Computed values

Q: What does HSE06 ΔSCF on r2SCAN geometries give for a Zn atom (neighbours O at 1.93, 1.99 and 2.09 Å; H at 1.68 Å; nearest metal Ga at 3.09 Å; 1.68 Å from the defect) at interstitial H (charge -1; as H on metal; nearest metals Zn at 1.7 Å, Ga at 1.7 Å, Zn at 2.7 Å, Ga at 3.2 Å and Ga at 3.2 Å) in amorphous InGaZnO4 (a-InGaZnO4) (remark: not checked against measurements; a learned potential made the glass; usually not the lowest form at this charge; without the cell's charged background, about 0.2 eV higher per unit of positive charge)?
A: The core-level Zn 2p binding-energy shift (relative to its element's mean in the defect-free film) is 0.00 eV.